A Ga atom (bonded to 4 O; 2.95 Å from the defect) at interstitial H (charge -1; as a hydroxyl; nearest metals Zn at 2.5 Å, In at 2.7 Å, Ga at 2.9 Å, In at 3.0 Å and In at 3.0 Å) in a-InGaZnO4 (cooling rate 270 K/ps) was studied in LAK on r2SCAN geometries (remark: such values missed their lab check; a learned potential made the glass; it may ionize in a larger cell; metals trap two of the electrons, and in HSE06 such forms are almost never as stable as charge +1), where its quadrupole interaction constant C_Q of the ⁷¹Ga nucleus equals 18.4 MHz.